Simulation summary

formula  symmetry  case  method  remark  result
NbReSi (niobium rhenium silicide)  P31m, no. 157  -  PBEsol  -  density of states within about 0.4 eV of the Fermi level 0.567 states/eV per atom
Ag5Cu2Al5  P3m1  Pb substituting for Ag (next to 6 Ag and 6 Al), 20% Pb  optB86b-vdW  -  density of states within about 0.4 eV of the Fermi level 0.371 states/eV per atom
rock-salt SnAs  Fm-3m  Sb substituting for As, 12.5% Sb  PBEsol  doubtful  density of states within about 0.4 eV of the Fermi level 0.413 states/eV per atom
ordered In0.25Ga0.25Al0.5Sb  P222, no. 16  substitutional Ti on the Al site (6-fold site), on 1 of 8 sublattice sites  r²SCAN  -  density of states within about 0.4 eV of the Fermi level 0.405 states/eV per atom
ordered Ba0.5Sr0.5NbO3  Cmmm, no. 65  -  PBEsol  -  density of states within about 0.4 eV of the Fermi level 0.241 states/eV per atom
B2 CoTi  -  -  PBE  doubtful  density of states within about 0.4 eV of the Fermi level 1.326 states/eV per atom; spin polarisation near the Fermi level 28.51 %
CPb3Si2  I-4m2, no. 119  -  r²SCAN+SOC  -  density of states within about 0.4 eV of the Fermi level 0.185 states/eV per atom
MoNbS2Se2  P-6m2, no. 187  substitutional Bi on the Mo site, on 1 of 4 sublattice sites  LDA  doubtful  density of states within about 0.4 eV of the Fermi level 0.609 states/eV per atom
LiAgBi2O6 (lithium silver bismuth oxide)  R3, no. 146  -  PBEsol+D3(BJ)  -  density of states within about 0.4 eV of the Fermi level 0.420 states/eV per atom
ordered Zr0.5Ti0.5SiGe  P2, no. 3  -  r²SCAN  -  density of states within about 0.4 eV of the Fermi level 0.332 states/eV per atom
SnGe  F-43m  In substituting for Sn, 1 in 16  r²SCAN  doubtful  density of states within about 0.4 eV of the Fermi level 0.118 states/eV per atom
alpha-Zr  P6_3/mmc, no. 194  neutral H interstitial, 36-atom simulation cell  PBE  -  density of states within about 0.4 eV of the Fermi level 1.122 states/eV per atom
L12 Fe3Pt  -  substitutional Pb on the Pt site, on 1 of 8 sublattice sites  PBEsol  -  density of states within about 0.4 eV of the Fermi level 1.070 states/eV per atom; net spin moment of the cell 63.67 μB; largest spin moment on one atom 2.588 μB
VTaNbC3 (vanadium tantalum niobium carbide)  P3m1, no. 156  substitutional Zr on the Nb site, on 1 of 4 sublattice sites  revTPSS  doubtful: the cells may differ in a second way, such as a distortion that only some of them made, so their differences needn't come from the stated change  density of states within about 0.4 eV of the Fermi level 0.361 states/eV per atom
S3SeTaW  P3m1, no. 156  substitutional vanadium on the Ta site, on 1 of 4 sublattice sites  PBE+D3(BJ)  -  density of states within about 0.4 eV of the Fermi level 0.339 states/eV per atom; spin polarisation near the Fermi level -7.53 %; net spin moment of the cell 1.377 μB; largest spin moment on one atom 0.833 μB
maldonite (Au2Bi)  -  -  LDA  -  density of states within about 0.4 eV of the Fermi level 0.255 states/eV per atom
ordered In0.5Ga0.5Bi  R3m, no. 160  substitutional Se on the Bi site (next to 3 Ga and 1 In), x_Se = 7.14%  LDA  -  density of states within about 0.4 eV of the Fermi level 0.168 states/eV per atom
ordered W0.4Mo0.6N  P-6m2, no. 187  substitutional Hf on the W site, x_Hf = 25%  PBE  -  density of states within about 0.4 eV of the Fermi level 0.489 states/eV per atom
PtAs (platinum arsenide)  P6_3/mmc, no. 194  (11-20) slab, 7.8-Å-thick slab  r²SCAN+rVV10  doubtful  density of states within about 0.4 eV of the Fermi level 0.355 states/eV per atom
GeSbZr  P4/nmm, no. 129  neutral Ge vacancy defect, 24-atom simulation cell  PW91  -  density of states within about 0.4 eV of the Fermi level 0.408 states/eV per atom
Na-Ag-In compound Na3AgIn2  Fd-3m, no. 227  -  LDA  -  density of states within about 0.4 eV of the Fermi level 0.329 states/eV per atom
fluorite-type Al2Pt  -  -  PBEsol  -  density of states within about 0.4 eV of the Fermi level 0.386 states/eV per atom
NbS2Se2W  P-6m2, no. 187  -  r²SCAN  doubtful  density of states within about 0.4 eV of the Fermi level 0.404 states/eV per atom
ordered Hf0.5Ti0.5Ga2  I-4m2, no. 119  substitutional In on the Ga site (next to 6 Ga, 2 Hf and 4 Ti), on 1 of 16 sublattice sites  PBEsol  -  density of states within about 0.4 eV of the Fermi level 0.369 states/eV per atom
ordered Nb0.5Ta0.5VO4  Pm, no. 6  -  PBEsol  -  density of states within about 0.4 eV of the Fermi level 0.402 states/eV per atom; spin polarisation near the Fermi level 72.08 %; largest spin moment on one atom 1.747 μB
Ta-W-Mo compound TaWMo10  I4/mmm, no. 139  -  optB88-vdW  -  density of states within about 0.4 eV of the Fermi level 0.585 states/eV per atom
W-Mo-Ir-Ag compound W4Mo2Ir3Ag3  Pm, no. 6  neutral Mo vacancy defect (next to 4 Ag, 4 Ir, 1 Mo and 3 W), 24-atom simulation cell  vdW-DF  -  density of states within about 0.4 eV of the Fermi level 0.692 states/eV per atom
MoVS4  P-6m2  As substituting for S (next to 3 Mo), 25% As  PBE+D3(BJ)  -  density of states within about 0.4 eV of the Fermi level 0.710 states/eV per atom
In-Au-Bi compound InAu2Bi  P-6m2, no. 187  substitutional Ag on the In site, x_Ag = 12.5%  optB88-vdW  -  density of states within about 0.4 eV of the Fermi level 0.350 states/eV per atom
ordered Ga0.5Al2.5N2As  P3m1, no. 156  -  PBE  -  density of states within about 0.4 eV of the Fermi level 0.127 states/eV per atom
Nb6BiSb (niobium bismuth antimonide)  Pm-3, no. 200  -  PW91  -  density of states within about 0.4 eV of the Fermi level 0.605 states/eV per atom; energy of mixing from Nb3Sb and Nb3Bi in the Pm-3n structure 3.170 meV/atom
PtNiGeSi  Pmn21  Ag substituting for Pt, 1 in 8  RPBE  -  density of states within about 0.4 eV of the Fermi level 0.308 states/eV per atom